PBE0-D3(BJ)//ωB97X-D3(BJ) gives the gas-phase dissociation AlH(iBu) → Al(iBu) + H (remark: not checked against measurements) a bond dissociation energy (BDE) at 0 K of 2.08 eV.
harmonic transition-state theory on optB88-vdW//rev-vdW-DF2 predicts that the O-transfer step from adsorbed CCCHO to the Mo(111) surface, CCCHO* → CHCC* + O* (remark: the same calculation in rev-vdW-DF2 missed its lab check on barriers) has a log10 of the forward rate constant in s⁻¹ at 200 °C of 9.0, a log10 of the forward rate constant in s⁻¹ at 300 °C of 9.7, a log10 of the forward rate constant in s⁻¹ at 400 °C of 10.3 and a log10 of the reverse rate coefficient in s⁻¹ per surface site at 300 °C, for unit coverages of the reacting species of 0.6.
r2SCAN on r2SCAN+rVV10 geometries predicts that reacted CoCp(CO)2 (split into C5H5Co (on Ir) and 2 × CO (on Ir)) on bare Ir(111) slab (adsorbate coverage of 0.98 per nm²) (remark: other products may be lower) has a WF after adsorption of 4.85 eV.
ωB97M-V//ωB97X-D3(BJ) predicts that the gas-phase dissociative ionization e⁻ + MeSH → CH2SH + H⁺ + 2 e⁻ (parent molecule: methanethiol) (remark: not checked against measurements) has an E_th (thermochemical, 0 K) of 17.46 eV.